Simulation summary

(2×1) Si(100) with F on every dimer atom, one each, etch step F2(g) → F (on a further Ge and a further Si) + F (on a further Si), with the surface's Ge-Si parted (the first reaction of F2 near the Si-Ge back bond of (*Ge)SiF3; once the site has reacted with 2 F2; Ge in place of three of the site's Si neighbours), cell area 1.18 nm² by HSE06-D3(BJ)//r2SCAN+rVV10 (remark: not checked against measurements) => energy of adsorption before the reaction step (negative if bound) -0.05 eV, reaction energy from the separated reactants to the product -5.62 eV
silanol-terminated alpha-cristobalite SiO2 (101) surface, 4.9 OH nm⁻², all single silanols, etch step (*NH)3SiF + H2O(g) → (*NH)2SiF(OH) + *NH2 (H2O breaking the Si-N back bond; NH in place of three of the site's O neighbours), cell area 1.63 nm² by r2SCAN+rVV10 (remark: not checked against measurements) => energy of adsorption before the reaction step (negative if bound) -0.73 eV, reaction energy from the separated reactants to the product -0.11 eV, ΔE_rxn (separated reactants → product, most favourable site found) -0.57 eV
clean (111) surface of iridium, etch step HF(g) → F (on 1 Ir) + H (on 1 Ir) (HF breaking its H-F bond), cell area 1.02 nm² by r2SCAN+rVV10 (remark: not checked against measurements) => energy of adsorption before the reaction step (negative if bound) -0.23 eV, reaction energy from the separated reactants to the product -0.31 eV
clean Si(001)-2×1, reaction GeH4(g) → GeH3* + H* (dissociative adsorption; GeH3 goes to the C atom and H to the Si atom) at the two atoms of one dimer (bare Si and bare C), 2.36 nm² cell by r2SCAN+rVV10 (remark: not checked against measurements) => energy of adsorption before reaction, with negative values for bound states -0.44 eV, reaction energy relative to the separated reactants -2.04 eV, reaction energy ΔE, separated reactants → product, at the most favorable site found -2.51 eV
clean adatom-covered Ge(111)-(2×2) surface, reaction B2H6(g) → BH3* + BH3(g) (dissociative adsorption; one BH3 stays on the Ge rest atom) at an adatom and the nearest rest atom (bare Ge and bare Ge), surface supercell of 1.66 nm² by rev-vdW-DF2//r2SCAN+rVV10 (remark: not checked against measurements) => energy of adsorption before reaction, with negative values for bound states -0.28 eV, energy of reaction between isolated reactants and isolated products 0.93 eV
β-Si3N4(0001) with a mixed termination of 6.0 NH and 6.0 F per nm², etch step (*N)2SiF2 + HF(g) → (*N)SiF3 + *NH (HF breaking the Si-N back bond; once the site has reacted with 1 HF; the site also has a dative bond to *NH2), in-plane cell area of 1.50 nm² by RPBE//r2SCAN+rVV10 (remark: not checked against measurements; a lower adsorbed state, with the proton already passed, may exist) => energy change on adsorption of the intact reactant (negative if bound) -0.05 eV
pristine GaP(110), reaction SiH4(g) → SiH3* + H* (dissociative adsorption; SiH3 goes to the P atom and H to the Ga atom) at two bonded surface atoms (bare Ga and bare P), simulation cell of area 1.25 nm² by rev-vdW-DF2//r2SCAN+rVV10 (remark: not checked against measurements) => energy change on reactant adsorption (adsorbed minus separated) -0.35 eV, reaction energy relative to the separated reactants -0.82 eV
AlN(10-10) surface with one NH2 bonded to each topmost Al atom and one H to each topmost N atom, reaction N-AlMe(OiPr)* + N → N-AlMe(OCMe2)* + NH (hydrogen abstraction by a radical; following N-H* + AlMe2(OiPr) → N-AlMe(OiPr)* + CH4; the grafted Al is bonded to one N and one NH2 of the surface), simulation cell of area 0.93 nm² by RPBE//r2SCAN+rVV10 (remark: not checked against measurements; no other adsorption site was searched) => energy change on reactant adsorption (adsorbed minus separated) 0.02 eV
hydrogen-passivated (2×1) reconstruction of the silicon (001) surface, outside the reaction site, reaction SiH3CH3(g) → SiH3* + CH3* (dissociative adsorption; SiH3 goes to the Ge atom and CH3 to the Si atom) at neighbouring atoms of two dimers in one row (bare Si and bare Ge), surface supercell of 2.36 nm² by RPBE//r2SCAN+rVV10 (remark: not checked against measurements) => energy of adsorption before reaction, with negative values for bound states -0.01 eV, reaction energy relative to the separated reactants -1.73 eV
amorphous Ta2O5 with 4.7 OH per nm², reaction O-H* + TaCl5 → O-TaCl4* + HCl (first ligand exchange), 1.27 nm² cell by HSE06-D3(BJ)//r2SCAN+rVV10 (remark: not checked against measurements; one patch of a glass that a learned potential made; other bonds change too) => energy of adsorption before reaction, with negative values for bound states -2.77 eV, energy of reaction between isolated reactants and isolated products -1.75 eV, reaction energy excluding product desorption (separated reactants to adsorbed products) -2.27 eV, product desorption energy 0.52 eV
H-terminated Si0.75Ge0.25(001)-(2×1) at the in-plane lattice parameter of Si (−1.0% strain), reaction GeH4(g) + H* → GeH3* + H2(g) (exchange with a surface group; the molecule's Ge atom gives one of its own H atoms to the leaving group, and takes the surface's) at a surface Si atom, surface supercell of 2.36 nm² by rev-vdW-DF2//r2SCAN+rVV10 (remark: not checked against measurements; one random arrangement of the alloy) => energy of adsorption before reaction, with negative values for bound states -0.19 eV
clean AlAs(110), reaction AsH2C(CH3)3(g) → AsHC(CH3)3* + H* (dissociative adsorption; AsHC(CH3)3 goes to the Al atom and H to the As atom) at two bonded surface atoms (bare Al and bare As), 1.36 nm² cell by ωB97M-V//r2SCAN+rVV10 (remark: not checked against measurements) => energy of adsorption before reaction, with negative values for bound states -1.21 eV, reaction energy relative to the separated reactants -0.86 eV
amorphous InGaZnO4 surface with an OH density of 6.9 nm⁻², reaction O-Ta(NMe2)4* + H2O → O-Ta(NMe2)3(OH)* + HNMe2 (co-reactant's ligand exchange; following O-H* + Ta(NMe2)5 → O-Ta(NMe2)4* + HNMe2; the grafted Ta is bonded to two O of the surface), surface supercell of 1.16 nm² by RPBE//r2SCAN+rVV10 (remark: not checked against measurements; one patch of a glass that a learned potential made) => energy of adsorption before reaction, with negative values for bound states -0.22 eV, energy of reaction between isolated reactants and isolated products -1.19 eV, reaction energy excluding product desorption (separated reactants to adsorbed products) -1.12 eV, product desorption energy -0.07 eV
unmodified anatase TiO2(101), etch step SF6(g) → F (on 1 Ti) + SF5 (on 1 O) (SF6 breaking its S-F bond), cell area 1.16 nm² by HSE06-D3(BJ)//r2SCAN+rVV10 (remark: not checked against measurements) => energy of adsorption before the reaction step (negative if bound) -0.33 eV, reaction energy from the separated reactants to the product -1.22 eV